compound  space group  system  method  result
Pb3SnSe3Te  #38  -  r²SCAN  longest distance from Sn to its first shell of neighbours 3.150 Å
HfSnS4  #12  +1.5% biaxial strain in the (100) plane  HSE06+D3  longest distance from Sn to its first shell of neighbours 2.608 Å; strain normal to the (100) plane -0.844 %
Zn3SnHg2S6  P1  -1.2% uniaxial strain along [100]  HSE06  longest distance from Sn to its first shell of neighbours 2.912 Å; mean transverse strain 0.498 %
Pb5Ge2Sn3  #44  +1% biaxial strain in the (010) plane  r²SCAN  longest distance from Sn to its first shell of neighbours 2.925 Å; strain normal to the (010) plane -0.834 %